Computed values

Hf2Ni2Zn3 [C2/m], (100) surface, 8.2 Å film; PET-OMat-S (machine-learned potential); surface energy 1.81 J/m2
KAuI4 [P21/c], (001) surface, 20.3 Å film; PET-OMAD-S (machine-learned potential); surface energy 0.11 J/m2
AlZnTi₃ (110) surface [Cmcm], 7.6 Å film; r2SCAN; surface energy 2.05 J/m2
BiCa₂As (110) surface [P4/mmm], 7.5 Å film; r2SCAN; surface energy 0.48 J/m2
NiScMg (001) surface [Cmcm], 5.7 Å film; PBEsol; surface energy 1.38 J/m2
SnZnCs₂Te₄ (100) surface [I4̄2m], 4.5 Å film; r2SCAN; surface energy 0.20 J/m2
In₃ZnAg₃ (0001) surface [P6₃/mmc], 4.5 Å film; HSE06 (remark: doubtful: it includes the strain energy of another functional's geometry); surface energy 0.67 J/m2
Co₃Rh₂ (101) surface [I4/mmm], 7.7 Å film; PBEsol; surface energy 2.75 J/m2
Cu2Al [P-3m1], (10-10) surface, 10.7 Å film; HSE06 (remark: doubtful: it includes the strain energy of another functional's geometry); surface energy 1.69 J/m2
KNaEuNbO5 [P4/nmm], (100) surface, 5.6 Å film; HSEsol (remark: doubtful: it includes the strain energy of another functional's geometry); surface energy 0.79 J/m2
AuRbS₂ (100) surface [Cmcm], 11.4 Å film; HSE06; surface energy 0.16 J/m2
ordered W₁.₅Mo₀.₅Cr (101) surface [P4/mmm], 11.6 Å film; r2SCAN; surface energy 3.74 J/m2